{"compound": "Ga3P2As", "space_group": "P63mc", "method": "TM", "remark": "doubtful: it includes the strain energy of another functional's geometry", "formation energy [eV per atom]": -0.3}